Calculated properties

Formula, System, Functional, Remark, Result
substitutional Ta on the Al site at the Σ5 (210)[001] symmetric tilt grain boundary in L1₂-ordered Al3Sc, one solute atom per 1.12 nm², DFT (r2SCAN), not checked against measurements, "E_seg at the most stable segregation site, relative to a substitutional site in bulk Al3Sc (negative if bound) -0.75 eV"
"Sc-site Cu at the commensurate Al3Sc(111)/TiN(111) heterointerface, N-terminated on the TiN side", "substituting on the most compressed Sc site, one solute atom per 0.87 nm², matched at 1:4 surface cells, rotated by 0°, TiN strained by -3.4% and -3.4%", DFT (r2SCAN), "not checked against measurements; an idealized interface, with no sites tried inside the TiN", "bulk-to-segregation-site energy difference for the solute, substitutional in bulk Al3Sc as reference (negative = exothermic segregation) -0.40 eV"